First-principles data

crystal & symmetry & case & functional & remark & result \\
\hline
Ni$_5$O$_{15}$Sr$_6$ & R32, no. 155 & - & r2SCAN+U & - & a-axis thermal pressure coefficient at 300 K 3.9 MPa/K; ∂P$_b$/∂T at constant strain at 300 K 3.9 MPa/K; c-axis thermal pressure coefficient at 300 K 4.2 MPa/K \\
GeNiPt$_2$ & Fmmm, no. 69 & - & r2SCAN+SOC & The undoped crystal's own electrons and holes change the coefficient by 10 μV/K or more up to 10²¹ per cm³ at 300 K, up to 10²¹ at 600 K and up to 10²¹ at 900 K, and the second set's often at heavier doping and lower temperature too. Those values, of which some even have their sign reversed, hang on the overlap, and on giving electrons and holes the same relaxation time. HSE06 gives these bands no gap & intrinsic Seebeck coefficient at 300 K with DOS scattering -13 μV/K; intrinsic Seebeck coefficient at 600 K with DOS scattering -38 μV/K; intrinsic Seebeck coefficient at 900 K with DOS scattering -52 μV/K \\
Hf$_7$O$_{16}$Ti & P$\bar{1}$, no. 2 & at T = 600 K & DFT (r2SCAN) & - & lattice thermal conductivity along the a axis within a single 100 nm grain 3.0 W/(m K); b-axis κ$_{ph}$ within one 100 nm crystallite 2.8 W/(m K); lattice thermal conductivity along the c axis within a single 100 nm grain 2.7 W/(m K) \\
GaLiNiZr & F$\bar{4}$3m, no. 216 & at T = 300 K & DFT (r2SCAN) & - & lattice thermal conductivity 21 W/(m K); κ$_{lat}$ without phonon-isotope scattering 26 W/(m K); phonon thermal conductivity κ$_{ph}$ in grains of size 100 nm 14 W/(m K); thermal diffusivity α (lattice only) 8.1 mm²/s; C$_V$ per unit volume 2.61 MJ/(m³ K); heat-capacity-weighted anharmonic linewidth (% of frequency) 0.25 \\
CaSc2Te4 & P2/m & at 600 K & r2SCAN+rVV10 & - & lattice thermal conductivity along the a axis within a single 100 nm grain 1.9 W/(m K); b-axis κ$_{ph}$ within one 100 nm crystallite 2.4 W/(m K); lattice thermal conductivity along the c axis within a single 100 nm grain 1.3 W/(m K) \\
AgS$_2$Yb & I4$_1$/amd, no. 141 & - & DFT (r2SCAN) & - & formation energy -1.4 eV atom⁻¹ \\
YScO3 & Pnma & - & DFT (r2SCAN) & - & rms deviation of oxygen atoms from their equilibrium positions along one axis at 0 K 5.7 pm; rms deviation of oxygen atoms from their equilibrium positions along one axis at 300 K 8.3 pm; rms deviation of scandium atoms from their equilibrium positions along one axis at 0 K 3.9 pm; rms deviation of scandium atoms from their equilibrium positions along one axis at 300 K 6.2 pm; rms deviation of yttrium atoms from their equilibrium positions along one axis at 0 K 3.7 pm; rms deviation of yttrium atoms from their equilibrium positions along one axis at 300 K 7.2 pm \\
Cu$_2$GaO$_7$Sr$_2$Y & Ima2, no. 46 & at T = 300 K & DFT (r2SCAN) & - & ω at 50% κ$_{ph}$ accumulation 67 cm^-1; ω at 90% κ$_{ph}$ accumulation 333 cm^-1 \\
LN-type O$_3$SnZn & - & conduction electrons & r2SCAN+SOC & - & highest power factor normalised by the relaxation time at 300 K 1.9 ×10¹⁰ W/(m K² s); highest power factor normalised by the relaxation time at 600 K 5.4 ×10¹⁰ W/(m K² s); highest power factor normalised by the relaxation time at 900 K 9.7 ×10¹⁰ W/(m K² s) \\
BiNi2InO6 & R3 & - & r2SCAN+U & - & vibrational free energy at 50 K 62 meV atom⁻¹; vibrational free energy at 100 K 61 meV atom⁻¹; vibrational free energy at 200 K 52 meV atom⁻¹; vibrational free energy at 298 K 35 meV atom⁻¹; vibrational free energy at 600 K -52 meV atom⁻¹; vibrational free energy at 1000 K -224 meV atom⁻¹ \\
Ni(O2)2F2 & Pca21 & - & r2SCAN+rVV10 and HSE06 & - & highest longitudinal piezoelectric constant e 0.10 C m⁻²; longitudinal d$_{max}$ 2.3 pC/N; highest shear-mode piezoelectric charge coefficient 2.9 pC/N; magnitude of the hydrostatic piezoelectric coefficient d$_h$ 0.6 pC/N; maximum longitudinal piezoelectric voltage coefficient 64.8 mV m/N; highest thickness coupling coefficient k_t² 0.6 % \\
MgNb$_2$O$_6$ & P2$_1$/c, no. 14 & at T = 600 K & DFT (r2SCAN) & - & lattice thermal conductivity along the a axis 3.3 W/(m K); κ$_L$,b 2.4 W/(m K); LTC along the c-axis 2.9 W/(m K) \\